Calculated properties

Crystal  Symmetry  measured  Method  Result
monoclinic Re₂La₃O₁₀  C2/m  -  r²SCAN  largest atomic moment 0.16 μB; magnetisation 0.00 T; lead of parallel spins over the best other order -1 meV per magnetic atom
orthorhombic ReBr₂Cl₂  Fdd2  -  r2SCAN+rVV10  formation energy -0.60 eV/atom
cubic ReSc  Pm-3m  -  r²SCAN  calculated band gap 0.00 eV
LiAgIn2Se4  Pmn21  -  r2SCAN+rVV10  volume 26.6 Å³/atom
tetragonal Mo₃Mn₄O₁₃  I-42m  -  PBE  formation energy -1.75 eV/atom
tetragonal CoSrN  P4₂/mmc  -  r²SCAN  density 5.26 g/cm³; cohesive energy 4.35 eV/atom; states at Fermi level 0.06 per eV per atom
monoclinic BiAgCa₂S₄  P2₁/m  -  r²SCAN  density 4.77 g/cm³; energy above competing phases 19 meV/atom; cohesive energy 4.01 eV/atom
tetragonal Li₄SiBr₈  P-42m  -  r²SCAN  formation energy -1.39 eV/atom
hexagonal ZnLuSi  P-6m2  -  r²SCAN  shear modulus 71 GPa; Young's modulus 171 GPa
orthorhombic Ru₂Y₃Ge₃  Cmcm  -  r²SCAN  formation energy -0.85 eV/atom
trigonal ZnCuScP₂  P-3m1  -  r²SCAN  bulk modulus 101 GPa
cubic Rh₂As  Fm-3m  -  r²SCAN  formation energy -0.53 eV/atom
rutile TiO₂  P4₂/mnm  smallest direct gap = 3.2 eV (rutile), density = 4.17 g/cm³ (rutile)  r2SCANh  calculated least direct gap 3.10 eV; density 4.29 g/cm³; energy above competing phases 15 meV/atom
monoclinic In₅TlSe₈  C2/m  -  r2SCAN+rVV10  magnetic moment 0.00 μB/atom
tetragonal MnAg₂F₆  P4₂/mnm  -  PBE  magnetic moment 0.33 μB/atom
BaLaTi2O6  P4/mmm  -  r²SCAN  bulk modulus 189 GPa
cubic AlMn₂N₄  Fd-3m  -  r²SCAN  volume 9.6 Å³/atom
orthorhombic TaAcO₄  Cmc2₁  -  HSE06  calculated least direct gap 4.84 eV
monoclinic Ca₂PF  P2₁/c  -  r²SCAN  volume 20.5 Å³/atom
rhombohedral WCdBa₂O₆  R-3  -  PBE0  volume 14.6 Å³/atom
NaCuMn2O6  Cmcm  -  r2SCAN+rVV10  bulk modulus 88 GPa
LaPd2Ge2  I4/mmm  -  r²SCAN  formation energy -0.89 eV/atom
monoclinic ordered Cs₁.₅Rb₀.₅NiO₃  Pm  -  r2SCAN+U  largest atomic moment 1.86 μB; magnetisation 0.00 T; lead of parallel spins over the best other order -293 meV per magnetic atom
trigonal RuFeCl₆  P312  -  r2SCAN+U  largest atomic moment 4.01 μB; magnetisation 0.00 T; lead of parallel spins over the best other order -12 meV per magnetic atom